Simulation summary

## clean Ru(0001), reaction CH3O3S* → CH3O2S* + O* at a full inhibitor layer of methanesulfonic acid (bound by MeSO3H → CH3SO3* + ½ H2; 5.7 per nm²), 1.57 nm² cell
transition-state theory on rev-vdW-DF2//r2SCAN+rVV10 results
remark: r2SCAN+rVV10 missed its lab check on layers' densities and losses; faster ways of decomposing weren't searched; the product can fall back, so it assumes a further step that takes 1 s; the products may lie far above their lowest places; with estimated vibrations
log10 of the net rate per site in s⁻¹ at 150 °C, for this reaction in the absence of competing ones: -14.1
log10 of the net rate per site in s⁻¹ at 250 °C, for this reaction in the absence of competing ones: -11.4
log10 of the net rate per site in s⁻¹ at 350 °C, for this reaction in the absence of competing ones: -9.6
log10 of the net rate per site in s⁻¹ at 450 °C, for this reaction in the absence of competing ones: -8.2